1. Ni2Cu3Au2 [C2/m]: r2SCAN worst-axis resistivity scaling figure of merit ρ_0 × λ 13.1 ×10⁻¹⁶ Ω m²